Simulation summary

[r2SCAN+rVV10] RbInSb (C2/m, No. 12): magnetization M = 0.00 μB per atom
[r2SCAN] BaZnSe2 (Pnma, No. 62): magnetization M = 0.00 μB per atom
[HSE06] ordered W0.5Mo0.5Te0.5Se1.5 (P3m1, No. 156): magnetization M = 0.00 μB per atom
[r2SCAN+rVV10] PaO2(OH)·3H2O (P-1): magnetization M = 0.00 μB per atom
[PBEsol] CaCuSb (P4/nmm, No. 129): magnetization M = 0.00 μB per atom
[r2SCAN] Ca8PbSn3O16 (P2/m, No. 10): magnetization M = 0.00 μB per atom
[r2SCAN] Na2Mg2NiAl22Ti2O41 (C2/m, No. 12): magnetization M = 0.00 μB per atom
[r2SCAN+rVV10] Ca3BiI3 (Pmmm, No. 47): magnetization M = 0.00 μB per atom
[PBEsol] Sc2Ni2In (Cmmm, No. 65): magnetization M = 0.00 μB per atom
[r2SCAN+rVV10] Ba2PtZrO6 (Fm-3m, No. 225): magnetization M = 0.00 μB per atom
[r2SCAN+rVV10] CaYGaGeO6 (Pm, No. 6): magnetization M = 0.00 μB per atom
[r2SCAN] Lu8Zr7N6 (R3m, No. 160) (remark: the magnetic order is undecided): magnetization M = 0.03 μB per atom
[r2SCAN+rVV10] Ta8Nb8InSe6S (P4mm): magnetization M = 0.00 μB per atom
[r2SCAN] Ba3NiO4 (R-3c, No. 167) (remark: the magnetic order is undecided): magnetization M = 0.25 μB per atom
[r2SCAN] Li2CaMgAl2N4 (P-1, No. 2): magnetization M = 0.00 μB per atom
[r2SCAN] Be6BCl3F12 (R3m, No. 160): magnetization M = 0.00 μB per atom
[r2SCAN+rVV10] TlAgCdTe2 (Pnma): magnetization M = 0.00 μB per atom
[HSE06] barium orthotellurate (P-1, No. 2): magnetization M = 0.00 μB per atom
[r2SCAN+rVV10] Pt4AlSn3Te4 (P1): magnetization M = 0.00 μB per atom
[r2SCAN] ThSi2 (I41/amd): magnetization M = 0.00 μB per atom
[PBEsol] ordered Ta0.5Nb0.5C (P63/mmc, No. 194): magnetization M = 0.00 μB per atom
[r2SCAN] K3Sc7Zr3S15 (Cm, No. 8): magnetization M = 0.00 μB per atom
[r2SCAN+U] AgAuV2O6 (C2/c): magnetization M = 0.00 μB per atom
[r2SCAN] ordered Ga0.5Al0.5 (Cmcm, No. 63): magnetization M = 0.00 μB per atom